DFT results

Compound & Symmetry & Theory & E$_f$ [eV atom⁻¹] \\
\hline
In$_4$Pd$_3$ & P4/mmm & DFT-PBEsol & -0.47 \\